Simulation summary

YHfCu in I4/mmm by r2SCAN meta-GGA → volume 22.2 Å³/atom
RhTi6N4 in Cmcm by r2SCAN meta-GGA → volume 11.2 Å³/atom